## C20H18 in #5, biaxial ε∥ = +3.6%, (001) plane
PET-MAD-S 1.6+D3(BJ) (machine-learned potential) results
strain energy Es: 0.636 meV per atom
direction-averaged in-plane stress σip (positive for tension): 0.277 GPa

## RbTaP2O8 in #12, uniaxial [001] strain of +1%
PET-MAD-S 1.6 (machine-learned potential) results
strain energy Es: 0.148 meV per atom
uniaxial tensile stress (negative in compression): 0.297 GPa

## ordered In0.5Ga0.25Al0.25Sb0.5As0.5 in #8, uniaxial [001] strain of -0.8%
PET-OMat-S+D3(BJ) (machine-learned potential) results
strain energy Es: 0.422 meV per atom
uniaxial tensile stress (negative in compression): -0.573 GPa

## zinc telluride (ZnTe) in #181, biaxial ε∥ = -2%, (10-10) plane
bond-order (force field) results
strain energy Es: 6.674 meV per atom
direction-averaged in-plane stress σip (positive for tension): -2.214 GPa

## gadolinium copper oxide (Gd2CuO4) in #139, uniaxial [100] strain of -2.4%
MACE-MPA-0 (machine-learned potential) results
strain energy Es: 4.725 meV per atom
uniaxial tensile stress (negative in compression): -4.915 GPa

## VCo3 in P63/mmc, -3% biaxial strain in the (0001) plane
DFT-PBEsol results
strain energy Es: 40.35 meV per atom
direction-averaged in-plane stress σip (positive for tension): -22.18 GPa

## Co5Pd4Ni in #156, uniaxial [1-100] strain of -1%
PET-OMat-S (machine-learned potential) results
strain energy Es: 0.850 meV per atom
uniaxial tensile stress (negative in compression): -2.110 GPa

## In3AlP2Sb2 in P3m1, +1% biaxial strain in the (10-10) plane, other dimensions held
DFT-r2SCAN results
strain energy Es: 2.311 meV per atom
direction-averaged in-plane stress σip (positive for tension): 1.284 GPa

## C2H8FN4O4P in #9, -2.4% axial strain along [001] at fixed cross-section
rVV10 results
strain energy Es: 0.426 meV per atom
uniaxial tensile stress (negative in compression): -0.722 GPa

## Sc3IrO6 in #148, +1% biaxial strain in (0001), no Poisson relaxation
SevenNet-l3i5 (machine-learned potential) results
strain energy Es: 2.899 meV per atom
direction-averaged in-plane stress σip (positive for tension): 3.746 GPa

## SrNiMnGe2 in #119, -1.5% biaxial strain in (110), no Poisson relaxation
MACE-MPA-0 (machine-learned potential) results
strain energy Es: 4.510 meV per atom
direction-averaged in-plane stress σip (positive for tension): -2.695 GPa

## ordered Mg0.6Hg0.2Zn0.2S in #160, biaxial ε∥ = +0.5%, (11-20) plane
DFT-r2SCAN results
strain energy Es: 0.333 meV per atom
direction-averaged in-plane stress σip (positive for tension): 0.510 GPa